Calculated properties

| crystal | symmetry | case | functional | remark | result |
|---|---|---|---|---|---|
| grattarolaite (Fe3PO7) | - | -1.2% biaxial strain in the (0001) plane | DFT (LDA) | not the ground state | net magnetic moment 1.36 μB/atom |
| SnSiO4 | P63 | -2% biaxial strain in the (0001) plane | MACE-MPA-0 (machine-learned potential) | - | energy relative to the unstrained cell 2.378 meV/atom; mean in-plane stress, positive in tension -0.979 GPa |
| CoRh | P-6m2 | - | DFT-r2SCAN | - | net magnetic moment 1.38 μB/atom |
| VRuO4 | Cmmm | -1% biaxial strain in the (001) plane | PBEsol+U | - | density of states within about 0.2 eV of the Fermi level 0.623 states/eV per atom |
| CoPt2Ni2Si4 | P3m1 | - | DFT-PBE | - | density of states within about 0.2 eV of the Fermi level 0.491 states/eV per atom |
| Zn3S2Se | P3m1 | -3% biaxial strain in the (0001) plane | Stillinger-Weber (force field) | - | volume 20.2 Å³/atom |
| PbGeC2 | P-4m2 | - | DFT-PBE | without LO-TO splitting | highest zone-center phonon frequency 615 cm-1 |
| IrCoAgAl | F-43m | on the lattice of IrCoNiAl | WC | - | density of states within about 0.2 eV of the Fermi level 0.872 states/eV per atom; mean Fermi velocity 3.040 10⁵ m/s; spin polarisation near the Fermi level -65.00 %; largest spin moment on one atom 0.950 μB |